According to vdW-DF-C09, the (100) surface of Cu₅Ni₂ (#12) (8.2 Å thick layer) has a surface energy of 2.64 J/m². At the r2SCAN+rVV10 level, the (100) surface of PbSe₅Sn₄ (#139) (8.5 Å thick layer) (remark: doubtful: it includes the strain energy of another functional's geometry) shows a surface energy of 0.36 J/m². According to LDA+U, the (001) surface of β-FeP₄ (19.2 Å thick layer) (remark: doubtful: it includes the strain energy of another functional's geometry) has a surface energy of 1.25 J/m². According to PET-OMat-S (machine-learned potential), the (112̄0) surface of ordered In₀.₂Al₀.₈P (#160) (5.9 Å thick layer) has a surface energy of 0.83 J/m². According to DFT (PBEsol), the (001) surface of Sb₂SnZn (#115) (14.1 Å thick layer) has a surface energy of 0.21 J/m². At the PET-MAD-S 1.6 (machine-learned potential) level, the (010) surface of BiSbSeTe₂ (#8) (8.5 Å thick layer) shows a surface energy of 0.30 J/m². According to DFT (PBEsol), the (101̄0) surface of BiPd (#194) (3.7 Å thick layer) has a surface energy of 0.71 J/m². According to DFT (PBE), the (010) surface of TaNbAsP (Imm2) (10.2 Å film) (remark: doubtful: it includes the strain energy of another functional's geometry) has a surface energy of 2.46 J/m². According to PET-OMat-S+D3(BJ) (machine-learned potential), the (001) surface of HLi₄P (#88) (9.0 Å thick layer) has a surface energy of 0.95 J/m². At the PET-MAD-S 1.6 (machine-learned potential) level, the (110) surface of rocksalt CsF (#225) (8.5 Å thick layer) shows a surface energy of 0.30 J/m². According to DFT (PBEsol), the (10-10) surface of PdTe2 (P-3m1) (17.6 Å film) (remark: doubtful: it includes the strain energy of another functional's geometry) has a surface energy of 0.64 J/m². According to DFT (PBEsol), the (112̄0) surface of Al₆CuNi₂Pt (#156) (4.1 Å thick layer) has a surface energy of 1.65 J/m². According to DFT (PBEsol), the (001) surface of Si₂Ta (#70) (8.7 Å thick layer) has a surface energy of 2.50 J/m². According to DFT (PBEsol), the (101̄0) surface of WZ AsIn (3.7 Å thick layer) has a surface energy of 0.42 J/m². In experiments on AsIn (F-43m), the surface energy is 0.43 J/m² (single crystal, (110) face, indentation). At the DFT (PBEsol) level, the (112̄0) surface of WC-type MoN (#187) (7.2 Å thick layer) (remark: doubtful: it includes the strain energy of another functional's geometry) shows a surface energy of 2.29 J/m². According to MEAM (force field), the (110) surface of Ni (Fm-3m) (18.4 Å film) has a surface energy of 2.18 J/m². As measured, Ni (Fm-3m) has a mean surface energy of 1.9 J/m². According to DFT (PBE), the (110) surface of ClNa (15.8 Å thick layer) (remark: doubtful: it includes the strain energy of another functional's geometry) has a surface energy of 0.32 J/m². Experiment gives ClNa (Fm-3m) a surface energy of 0.3 J/m² (experimental). At the rSCAN level, the (110) surface of BN (#216) (5.1 Å thick layer) (remark: doubtful: it includes the strain energy of another functional's geometry) shows a surface energy of 2.89 J/m². According to PBE+D3(BJ), the (112̄0) surface of GeMgN₂ (#156) (6.5 Å thick layer) (remark: doubtful: it includes the strain energy of another functional's geometry) has a surface energy of 1.49 J/m². At the r2SCAN meta-GGA level, the (101̄0) surface of AlGa₅N₆ (#157) (4.8 Å thick layer) (remark: doubtful: it includes the strain energy of another functional's geometry) shows a surface energy of 2.02 J/m². According to PET-OMAD-S (machine-learned potential), the (110) surface of HfMoN₂O₂ (#12) (3.7 Å thick layer) (remark: doubtful: the cells may differ in a second way, such as a distortion that only some of them made, so their differences needn't come from the stated change) has a surface energy of 0.64 J/m². According to r2SCAN meta-GGA, the (112̄0) surface of ordered GaP₀.₈As₀.₂ (#160) (5.9 Å thick layer) (remark: doubtful: it includes the strain energy of another functional's geometry) has a surface energy of 0.91 J/m². According to DFT (PBEsol), the (001) surface of FeB-type NiY (#62) (8.2 Å thick layer) (remark: doubtful: it includes the strain energy of another functional's geometry) has a surface energy of 1.43 J/m². According to DFT (PBEsol), the (100) surface of Cu₂IN (#5) (7.0 Å thick layer) has a surface energy of 0.41 J/m². At the DFT (PBE) level, the (010) surface of beta-AuSe (#12) (5.6 Å thick layer) (remark: doubtful: it includes the strain energy of another functional's geometry) shows a surface energy of 0.84 J/m². According to SevenNet-0 (machine-learned potential), the (010) surface of HfZrO4 (Pmmn) (3.6 Å film) has a surface energy of 0.85 J/m². According to rigid-ion Morse (force field), the (100) surface of ordered Zr₀.₅Ti₀.₅O₂ (#51) (7.8 Å thick layer) has a surface energy of 1.69 J/m². At the DFT-LDA level, the (100) surface of LaSbTe (#129) (6.5 Å thick layer) (remark: doubtful: it includes the strain energy of another functional's geometry) shows a surface energy of 1.07 J/m². At the vdW-DF-cx level, the (110) surface of zincblende BiGa (11.2 Å thick layer) shows a surface energy of 0.49 J/m². At the optB88-vdW level, the (100) surface of CLi (#71) (5.4 Å thick layer) (remark: doubtful: it includes the strain energy of another functional's geometry) shows a surface energy of 0.76 J/m². At the MACE-MPA-0 (machine-learned potential) level, the (110) surface of FeMnNi (#47) (6.0 Å thick layer) shows a surface energy of 2.05 J/m². According to DFT (PBE), the (001) surface of BaN₂Si (#64) (7.7 Å thick layer) has a surface energy of 1.25 J/m².